Computed values

formula; symmetry; functional; result
Rh4Zr3As4; Pm; r2SCAN; "As 4p PDOS per atom integrated over occupied states 3.6; centroid of the occupied As 4p PDOS (EF = 0) -4.32 eV"
Ni7Lu3B2; P63/mmc; r2SCAN; "Lu 5d PDOS per atom integrated over occupied states 2.3; centroid of the occupied Lu 5d PDOS (EF = 0) -2.94 eV; Lu 4f PDOS per atom integrated over occupied states 14; centroid of the occupied Lu 4f PDOS (EF = 0) -4.78 eV; Ni 3d PDOS per atom integrated over occupied states 8.8; centroid of the occupied Ni 3d PDOS (EF = 0) -2.44 eV"
ZrWMn; Imma; r2SCAN; "Zr 4d PDOS per atom integrated over occupied states 3.1; centroid of the occupied Zr 4d PDOS (EF = 0) -1.91 eV; W 5d PDOS per atom integrated over occupied states 5.1; centroid of the occupied W 5d PDOS (EF = 0) -2.40 eV; Mn 3d PDOS per atom integrated over occupied states 5.7; centroid of the occupied Mn 3d PDOS (EF = 0) -2.21 eV"
ZnNiV; I4mm; r2SCAN; "V 3d PDOS per atom integrated over occupied states 4.1; centroid of the occupied V 3d PDOS (EF = 0) -1.74 eV; Ni 3d PDOS per atom integrated over occupied states 8.9; centroid of the occupied Ni 3d PDOS (EF = 0) -2.12 eV; Zn 3d PDOS per atom integrated over occupied states 9.9; centroid of the occupied Zn 3d PDOS (EF = 0) -7.46 eV"
Pd14ZrSc; P4/mmm; r2SCAN; "Sc 3d PDOS per atom integrated over occupied states 1.6; centroid of the occupied Sc 3d PDOS (EF = 0) -2.73 eV; Zr 4d PDOS per atom integrated over occupied states 2.7; centroid of the occupied Zr 4d PDOS (EF = 0) -3.20 eV; Pd 4d PDOS per atom integrated over occupied states 9.3; centroid of the occupied Pd 4d PDOS (EF = 0) -2.63 eV"
CeRb3F7; Cm; r2SCAN; "F 2p PDOS per atom integrated over occupied states 5.6; centroid of the occupied F 2p PDOS (E_VBM = 0) -0.81 eV"
Zr2TiAuN; P4/mmm; r2SCAN; "Zr 4d PDOS per atom integrated over occupied states 2.9; centroid of the occupied Zr 4d PDOS (EF = 0) -2.44 eV; Ti 3d PDOS per atom integrated over occupied states 2.8; centroid of the occupied Ti 3d PDOS (EF = 0) -1.81 eV; Au 5d PDOS per atom integrated over occupied states 9.5; centroid of the occupied Au 5d PDOS (EF = 0) -5.01 eV"
SnTe3O8; Ia-3; r2SCAN; "Te 5p PDOS per atom integrated over occupied states 1.9; centroid of the occupied Te 5p PDOS (E_VBM = 0) -3.98 eV; O 2p PDOS per atom integrated over occupied states 5.0; centroid of the occupied O 2p PDOS (E_VBM = 0) -2.42 eV"